Relaxed structures from a DFT study of interstitial H in amorphous InGaZnO4 of low density (5.53 g/cm³)

They can include metastable forms and reference structures, such as a clean host or a free molecule. Learned potentials proposed many of the starting structures, and made any amorphous part.

A periodic cell (Ga24HIn24O96Zn24, charge +1), relaxed in HSE06:
169
Lattice="13.19 0 0 0 13.19 0 0 0 13.19" pbc="T T T"
O 1.632 3.748 0.027
O 5.951 11.12 0.021
In 8.053 4.727 0.101
Zn 8.438 7.68 0.13
In 11.408 4.727 0.347
Zn 12.946 7.736 0.306
O 11.333 11.733 0.327
O 5.603 0.934 0.391
Ga 3.179 7.246 0.469
O 0.371 0.768 0.583
Ga 5.796 9.42 0.633
Zn 9.424 12.579 0.625
O 9.919 1.265 0.696
O 4.422 3.828 0.654
O 9.728 8.935 0.72
O 7.407 3.026 1.241
O 4.625 8.081 1.193
Zn 11.761 1.253 1.444
O 7.66 6.418 1.527
O 9.754 4.646 1.627
O 0.682 11.206 1.635
Zn 1.375 4.552 1.773
O 2.43 6.31 1.845
O 3.362 12.575 1.838
Ga 12.078 11.369 1.963
Zn 1.49 13.028 2.007
O 12.703 4.809 2.063
O 8.804 11.539 2.101
In 6.45 1.29 2.213
O 0.058 7.908 2.198
O 6.755 9.17 2.286
In 9.169 2.681 2.393
Ga 4.23 3.848 2.457
In 9.083 9.554 2.615
In 5.965 7.102 2.652
O 11.215 2.451 2.978
O 2.53 3.646 3.027
O 11.623 12.866 2.954
O 5.2 5.244 3.138
Ga 1.537 7.298 3.082
O 11.179 10.232 3.113
In 9.016 5.891 3.195
O 6.1 12.643 3.203
O 8.204 1.139 3.319
O 5.354 2.649 3.388
Zn 11.862 8.468 3.369
Ga 4.309 12.324 3.38
Ga 11.887 4.073 3.529
O 0.925 0.839 3.598
O 9.912 7.801 3.59
Ga 6.101 9.918 3.904
In 8.118 12.378 3.853
Zn 12.271 1.127 4.11
O 8.314 3.939 4.064
O 4.442 10.654 4.101
Ga 6.516 4.417 4.223
O 10.747 5.236 4.321
O 7.183 6.33 4.327
O 2.182 8.348 4.395
O 3.712 0.461 4.482
H 0.144 5.708 4.517
O 1.083 5.909 4.452
O 7.774 10.338 4.514
Zn 11.125 11.662 4.522
O 5.423 8.313 4.596
Zn 1.694 3.893 4.691
O 13.007 3.451 4.92
Ga 2.013 0.827 4.998
Zn 10.877 6.864 5.247
O 12.385 8.124 5.3
Zn 3.65 9.223 5.272
In 4.768 2.035 5.35
O 9.447 12.095 5.499
Zn 1.05 7.515 5.729
O 5.809 3.743 5.781
Ga 6.537 7.367 5.762
O 11.693 1.187 5.923
O 2.513 2.512 5.901
O 12.184 11.123 5.988
Zn 9.044 3.769 6.085
O 1.741 12.851 6.365
O 7.953 8.261 6.537
Ga 12.274 2.847 6.552
In 8.392 10.415 6.712
In 10.062 0.341 6.947
O 8.107 5.334 6.852
In 11.919 9.297 6.948
O 4.909 0.853 7.017
O 8.761 1.984 6.968
O 5.453 6.637 7.011
O 10.832 3.827 7.073
O 10.635 6.83 7.136
O 3.482 9.589 7.196
Zn 6.234 4.887 7.293
O 6.57 11.167 7.297
In 0.075 12.132 7.396
O 0.017 5.256 7.476
Ga 8.797 6.896 7.504
O 1.352 7.607 7.551
Ga 2.021 2.898 7.709
O 10.074 9.624 7.793
In 3.239 13.025 7.791
O 0.287 2.33 7.91
Ga 11.469 5.339 7.916
O 2.539 4.545 8.167
Ga 2.049 9.149 8.229
O 0.314 10.089 8.166
Zn 6.943 12.745 8.24
Zn 5.139 10.266 8.294
O 8.924 12.367 8.315
O 11.666 13.108 8.418
Zn 5.187 2.051 8.536
Ga 1.394 5.985 8.462
Zn 4.986 7.386 8.735
O 3.116 1.804 8.811
O 5.515 3.92 8.858
In 8.309 2.276 8.955
O 3.992 11.663 9.087
O 1.351 12.767 9.052
O 6.649 1.09 9.261
O 8.897 7.345 9.261
O 3.232 6.746 9.431
O 5.869 8.937 9.437
O 8.269 4.225 9.523
Zn 3.899 4.879 9.545
Ga 10.017 8.911 9.539
In 13.056 1.017 9.59
O 11.225 5.329 9.751
O 11.74 8.172 9.86
O 5.983 6.276 10.113
O 1.921 9.146 10.103
In 10.109 12.525 10.081
Ga 6.634 4.611 10.245
O 9.47 1.332 10.308
O 0.825 6.381 10.259
In 13.012 9.837 10.345
O 11.096 10.697 10.348
Zn 9.474 5.323 10.598
In 7.264 7.863 10.605
In 2.632 11.748 10.627
Ga 2.912 1.868 10.679
Ga 12.228 6.558 10.652
Ga 2.285 7.389 10.921
O 1.087 2.017 10.984
O 3.664 3.508 11.008
O 8.917 9.313 10.967
O 11.767 0.556 11.185
O 3.437 0.348 11.495
O 0.702 11.46 11.461
O 6.666 3.938 11.906
O 8.396 6.363 11.901
In 10.351 2.06 11.981
O 9.047 11.847 12.01
Zn 7.545 10.671 12.089
O 9.83 4.063 12.177
O 3.279 6.16 12.181
In 10.492 10.104 12.353
Zn 12.717 12.653 12.448
O 12.088 6.357 12.483
O 6.922 8.763 12.547
O 12.579 9.339 12.474
O 3.204 10.915 12.478
Ga 3.242 4.354 12.563
Ga 0.606 2.322 12.735
O 1.858 8.195 12.752
Zn 5.834 2.677 12.96
O 12.078 2.833 13.024
In 1.355 10.248 13.125
In 4.383 12.523 13.181
